| Compound | Symmetry | Method | Result |
|---|---|---|---|
| Ba2Au4In3Ga | P-4m2 | r²SCAN | mean Bader basin volume V_Bader of Ba 27.2 Å^3; mean Bader basin volume V_Bader of Au 28.9 Å^3; mean Bader basin volume V_Bader of In 22.1 Å^3; mean Bader basin volume V_Bader of Ga 19.9 Å^3 |
| NaLaI₄ | P2/m | r2SCAN+rVV10 | mean Bader basin volume V_Bader of Na 10.1 Å^3; mean Bader basin volume V_Bader of La 23.1 Å^3; mean Bader basin volume V_Bader of I 54.0 Å^3 |
| KSe₃ | C2 | r2SCAN+rVV10 | mean Bader basin volume V_Bader of K 22.0 Å^3; mean Bader basin volume V_Bader of Se 33.2 Å^3 |
| TlNiCo₃O₈ | C2/m | r2SCAN+U | mean Bader basin volume V_Bader of Tl 19.3 Å^3; mean Bader basin volume V_Bader of Ni 7.7 Å^3; mean Bader basin volume V_Bader of Co 6.9 Å^3; mean Bader basin volume V_Bader of O 12.7 Å^3 |
| Sc2PtAuGa4 | Amm2 | r²SCAN | mean Bader basin volume V_Bader of Sc 11.6 Å^3; mean Bader basin volume V_Bader of Pt 24.5 Å^3; mean Bader basin volume V_Bader of Au 24.3 Å^3; mean Bader basin volume V_Bader of Ga 16.3 Å^3 |
| C5H5NO3S | P21/c | r2SCAN+rVV10 | mean Bader basin volume V_Bader of C 9.8 Å^3; mean Bader basin volume V_Bader of H 4.4 Å^3; mean Bader basin volume V_Bader of O 17.3 Å^3; mean Bader basin volume V_Bader of N 13.2 Å^3; mean Bader basin volume V_Bader of S 5.0 Å^3 |
| Ca₃Al₂Ge₄ | C2/m | r²SCAN | mean Bader basin volume V_Bader of Ca 14.7 Å^3; mean Bader basin volume V_Bader of Al 9.9 Å^3; mean Bader basin volume V_Bader of Ge 33.9 Å^3 |
| Ba₂Fe₂OS₂F₂ | I4/mmm | r²SCAN | mean Bader basin volume V_Bader of Ba 23.4 Å^3; mean Bader basin volume V_Bader of Fe 10.7 Å^3; mean Bader basin volume V_Bader of O 12.5 Å^3; mean Bader basin volume V_Bader of S 26.4 Å^3; mean Bader basin volume V_Bader of F 14.3 Å^3 |
| RbTlSiSeS₂ | C2/m | r2SCAN+rVV10 | mean Bader basin volume V_Bader of Rb 28.4 Å^3; mean Bader basin volume V_Bader of Tl 32.1 Å^3; mean Bader basin volume V_Bader of Si 6.5 Å^3; mean Bader basin volume V_Bader of Se 38.1 Å^3; mean Bader basin volume V_Bader of S 33.6 Å^3 |
| ordered Ba₂.₅Sr₁.₅Ni | Ibam | r²SCAN | mean Bader basin volume V_Bader of Ba 52.1 Å^3; mean Bader basin volume V_Bader of Sr 50.6 Å^3; mean Bader basin volume V_Bader of Ni 41.5 Å^3 |
| NbCrGe | Pnma | r²SCAN | mean Bader basin volume V_Bader of Nb 15.7 Å^3; mean Bader basin volume V_Bader of Cr 12.2 Å^3; mean Bader basin volume V_Bader of Ge 18.6 Å^3 |
| ZrCu2Cd | Fm-3m | r²SCAN | mean Bader basin volume V_Bader of Zr 14.5 Å^3; mean Bader basin volume V_Bader of Cu 15.7 Å^3; mean Bader basin volume V_Bader of Cd 18.1 Å^3 |
| ordered Mg₀.₄Cd₀.₆Se | I4̄m2 | r2SCAN+rVV10 | mean Bader basin volume V_Bader of Mg 6.8 Å^3; mean Bader basin volume V_Bader of Cd 22.0 Å^3; mean Bader basin volume V_Bader of Se 38.9 Å^3 |
| Y₈Pd₂Zn | C2/m | r²SCAN | mean Bader basin volume V_Bader of Y 22.2 Å^3; mean Bader basin volume V_Bader of Pd 39.4 Å^3; mean Bader basin volume V_Bader of Zn 40.6 Å^3 |
| GdCo₂B₂ | I4/mmm | r²SCAN | mean Bader basin volume V_Bader of Gd 16.0 Å^3; mean Bader basin volume V_Bader of Co 11.2 Å^3; mean Bader basin volume V_Bader of B 10.8 Å^3 |
| C₁₂H₁₀Br₂Te | I4₁ | r2SCAN+rVV10 | mean Bader basin volume V_Bader of C 11.4 Å^3; mean Bader basin volume V_Bader of H 6.2 Å^3; mean Bader basin volume V_Bader of Te 24.8 Å^3; mean Bader basin volume V_Bader of Br 40.2 Å^3 |